Computed values

1. Ca2NiAu3Ga4 (No. 115): r²SCAN+rVV10 E_form -0.55 eV atom⁻¹
2. YScAl2N4 (No. 160): DFT-r2SCAN E_form -1.60 eV atom⁻¹